Computed values

Mo$_{2}$N (molybdenum nitride) (I4$_{1}$/amd, no. 141), molybdenum vacancy hopping, matrix self-diffusion by r2SCAN meta-GGA (remark: not checked against measurements; the host's order may not be its lowest; the perfect host can distort, which makes this less sure; a lower path may be missing; activation energies built on it missed their lab check) → migration energy along [100] 2.52 eV, upper bound on the migration barrier for three-dimensional diffusion 2.55 eV
W (Pm$\bar{3}$n, no. 223), tungsten vacancy hopping, matrix self-diffusion by PBEsol on r²SCAN geometries (remark: not checked against measurements) → 3D migration barrier 2.78 eV
C54 TiSi2 (Fddd), In migration by the vacancy mechanism, path: the lowest for long-range travel along one line, on Ti's site, paired with a vacancy of Ti by r2SCAN meta-GGA (remark: not checked against measurements) → diffusion barrier 4.08 eV
TaSi2 (P6222), Au migration by the vacancy mechanism, on Ta's site, paired with a vacancy of Ta by r2SCAN meta-GGA (remark: not checked against measurements; an upper bound; activation energies built on it missed their lab check) → migration energy along [010] 5.48 eV, upper bound on E$_{m}$ for in-plane migration in (100) 5.55 eV, upper bound on the migration barrier for three-dimensional diffusion 5.64 eV, highest saddle-point energy for solute jumps, relative to the most stable solute–vacancy pair 4.36 eV
Mo (Im$\bar{3}$m, no. 229), ruthenium diffusion via vacancies, replacing molybdenum, with a molybdenum-site vacancy as its partner by PBEsol on r²SCAN geometries (remark: not checked against measurements) → 3D migration barrier 1.14 eV, highest saddle-point energy for solute jumps, relative to the most stable solute–vacancy pair 1.00 eV, binding energy of the solute–vacancy pair (positive values mean binding) 0.39 eV
single Ta adatom on the Si-terminated surface of the CuAl$_{2}$-type Ta$_{2}$Si(211) slab, surface atoms repositioned to the most stable arrangement identified in the cell of the ideal termination by DFT (PBEsol) (remark: the same calculation in r2SCAN missed its lab check on pure metals' adatoms; this form of the face wouldn't be stable in equilibrium) → migration energy along [$\bar{1}$11] 1.48 eV, activation energy for diffusion along [$\bar{1}$11] (formation + migration), stoichiometric crystal at 300 °C 2.19 eV, E$_{m}$ along [$\bar{1}$11] (from the lowest metastable state on the path) 1.19 eV
Ta (Im-3m), Ag migration by the vacancy mechanism, on Ta's site, paired with a vacancy of Ta by RPBE on r²SCAN geometries (remark: not checked against measurements) → 3D migration barrier 0.97 eV, highest saddle-point energy for solute jumps, relative to the most stable solute–vacancy pair 0.97 eV, binding energy of the solute–vacancy pair (positive values mean binding) 0.28 eV
Al adatom on an Os$_{2}$Al$_{3}$-type Ru$_{2}$Al$_{3}$(112) surface terminated by both Al and Ru atoms, most stable bulk-truncated termination by RPBE (remark: the same calculation in r2SCAN missed its lab check on pure metals' adatoms; this ideal face wouldn't be stable in equilibrium; uses lower magnetic states in which it wasn't relaxed) → migration energy along [$\bar{1}$10] 0.74 eV
TiN (titanium nitride) (Fm$\bar{3}$m, no. 225), silicon diffusion via vacancies, replacing nitrogen, with a nitrogen-site vacancy as its partner by PBEsol on r²SCAN geometries (remark: not checked against measurements; activation energies built on it missed their lab check) → 3D migration barrier 2.64 eV, highest saddle-point energy for solute jumps, relative to the most stable solute–vacancy pair 2.60 eV
Nb (Im-3m), Al migration by the vacancy mechanism, path: the lowest for long-range travel, on Nb's site, paired with a vacancy of Nb by DFT (PBEsol) (remark: an unconfirmed saddle) → diffusion barrier 0.61 eV
Al8Mo3 (C2/m), Mo vacancy, cell with β = 101° by RPBE (remark: the same calculation in r2SCAN missed its lab check on diffusion in compounds; a lower path may exist; uses lower magnetic states in which it wasn't relaxed) → migration barrier along b 3.50 eV, activation energy for diffusion along b (formation + migration), stoichiometric crystal at 300 °C 5.08 eV, diffusion barrier along [010] with the lowest metastable state along the pathway as the energy zero 3.15 eV, activation energy for migration along [001] 4.08 eV, c-axis diffusion activation energy Q, E$_{f}$ + E$_{m}$, stoichiometric composition at 300 °C 5.66 eV
HfO$_{2}$ (hafnium oxide) (Pca2$_{1}$, no. 29), vacancy-mediated carbon diffusion on the oxygen sublattice, path: the lowest for long-range travel along one line, charge 0 by HSE06 hybrid DFT (remark: not checked against measurements) → diffusion barrier 1.54 eV
the Li adatom on Al/Li-terminated L12 Al3Li(111), top atoms shifted to the lowest form found in the cut's own cell by RPBE (remark: the same calculation in r2SCAN missed its lab check on pure metals' adatoms; this form of the face wouldn't be stable in equilibrium) → migration energy along [10$\bar{1}$] 0.29 eV, activation energy for diffusion along [10$\bar{1}$] (formation + migration), stoichiometric crystal at 300 °C 0.48 eV, migration barrier across [10$\bar{1}$] 0.29 eV, effective diffusion barrier across [10$\bar{1}$], formation energy plus migration barrier, stoichiometric crystal at 300 °C 0.48 eV
NiSi$_{2}$ (nickel silicide) (Fm$\bar{3}$m, no. 225), Ni–vacancy pair on the Si sublattice by r2SCAN meta-GGA (remark: this method missed its lab check on diffusion in compounds) → diffusion barrier 1.57 eV, migration energy referenced to the lowest-energy metastable state on the migration path 1.32 eV
Hf$_{2}$Si (hafnium silicide) (I4/mcm, no. 140), V_Hf-V_Si divacancy by r2SCAN meta-GGA (remark: this method missed its lab check on diffusion in compounds; a lower path may exist) → basal-plane migration energy 1.72 eV, E$_{a}$ for diffusion in the a–b plane, formation energy included, stoichiometric material at 300 °C 7.90 eV
Rh$_{2}$Si (rhodium silicide) (Pnma, no. 62), V$_\text{Rh}$ by DFT (PBEsol) (remark: the same calculation in r2SCAN missed its lab check on diffusion in compounds) → migration energy along a 1.70 eV, Q$_{a}$ (E$_{f}$ + E$_{m}$), stoichiometric crystal at 300 °C 3.23 eV, migration barrier along b 1.02 eV, activation energy for diffusion along b (formation + migration), stoichiometric crystal at 300 °C 2.56 eV, activation energy for migration along [001] 1.70 eV, c-axis diffusion activation energy Q, E$_{f}$ + E$_{m}$, stoichiometric composition at 300 °C 3.23 eV
CuAl2 (I4/mcm), interstitial Al by RPBE (remark: the same calculation in r2SCAN missed its lab check on diffusion in compounds; its lowest form is Al on Cu's site plus Cu interstitial) → basal-plane migration energy 0.68 eV, E$_{a}$ for diffusion in the a–b plane, formation energy included, stoichiometric material at 300 °C 1.97 eV, diffusion barrier within the basal plane with the lowest metastable state along the pathway as the energy zero 0.15 eV, activation energy for migration along [001] 0.92 eV, c-axis diffusion activation energy Q, E$_{f}$ + E$_{m}$, stoichiometric composition at 300 °C 2.21 eV, E$_{m}$ (∥ c) from the lowest metastable minimum on the path 0.39 eV
diffusion of the Co vacancy along the coincidence interface of B20 CoSi(001) with bcc Ta(110), coincidence lattice with 6:15 surface cells, θ = 1°, ε(Ta) = 2.7%, -3.2% by r2SCAN meta-GGA (remark: this method missed its lab check; an idealized interface; the host has moments that may be an artifact; not relaxed in its magnetic state; the interface was relaxed in a higher electronic state) → migration energy along [100] 3.00 eV, migration energy along [010] 3.00 eV
vacant Pd site on the Pd/Si-terminated (10$\bar{1}$0) facet of Pd$_{2}$Si (structure type Fe$_{2}$P), most stable bulk-truncated termination by DFT (PBEsol) (remark: the same calculation in r2SCAN missed its lab check on pure metals' adatoms; a lower path may exist; the crystal distorts easily, so it may depend on the cell) → migration barrier across [001] 1.56 eV, effective diffusion barrier across [001], formation energy plus migration barrier, stoichiometric crystal at 300 °C 1.94 eV
Si adatom on OsSi(111) (CsCl prototype, Si-terminated), most stable bulk-truncated termination by DFT (PBEsol) (remark: the same calculation in r2SCAN missed its lab check on pure metals' adatoms; this ideal face wouldn't be stable in equilibrium) → E$_{m}$ 0.77 eV, Arrhenius activation energy for diffusion (formation + migration), stoichiometric material at 300 °C 0.94 eV
wurtzite AlN, migration of the silver interstitial, path: the lowest for long-range travel within one plane, charge +1 by HSE06 hybrid DFT (remark: not checked against measurements) → diffusion barrier 0.97 eV, migration volume ΔV$_{m}$ = ∂E$_{m}$/∂P 2.4 Å³, slope of migration energy vs. tensile biaxial strain in the (001) plane -71 meV/%, lowest (signed) strain coefficient of the migration energy among orientations, under uniaxial tension along [100] -28 meV/%, maximum strain derivative of the migration barrier over orientations, uniaxial stress along [100] (tensile strain positive) -20 meV/%
Pt$_{2}$Si (platinum silicide) (I4/mmm, no. 139), V$_\text{Si}$ by r2SCAN meta-GGA (remark: this method missed its lab check on diffusion in compounds; a lower path may exist) → basal-plane migration energy 3.05 eV, E$_{a}$ for diffusion in the a–b plane, formation energy included, stoichiometric material at 300 °C 4.21 eV, activation energy for migration along [001] 3.95 eV, c-axis diffusion activation energy Q, E$_{f}$ + E$_{m}$, stoichiometric composition at 300 °C 5.11 eV
W$_{5}$Si$_{3}$ (tungsten silicide) (I4/mcm, no. 140), W$_\text{i}$ by RPBE (remark: the same calculation in r2SCAN missed its lab check on diffusion in compounds; its lowest form is W on Si's site plus Si interstitial; a lower path may exist) → basal-plane migration energy 1.96 eV, E$_{a}$ for diffusion in the a–b plane, formation energy included, stoichiometric material at 300 °C 6.67 eV, diffusion barrier within the basal plane with the lowest metastable state along the pathway as the energy zero 1.71 eV, transition-state energy for basal-plane migration, referenced to the unreconstructed defect 1.19 eV, activation energy for migration along [001] 2.22 eV, c-axis diffusion activation energy Q, E$_{f}$ + E$_{m}$, stoichiometric composition at 300 °C 6.93 eV
Ca adatom on CaSi(010) (CrB prototype, Ca-terminated), most stable bulk-truncated termination by RPBE (remark: the same calculation in r2SCAN missed its lab check on pure metals' adatoms; uses lower magnetic states in which it wasn't relaxed) → migration energy along [001] 0.39 eV, activation energy for diffusion along [001] (formation + migration), stoichiometric crystal at 300 °C 1.83 eV, migration barrier across [001] 0.53 eV, effective diffusion barrier across [001], formation energy plus migration barrier, stoichiometric crystal at 300 °C 1.97 eV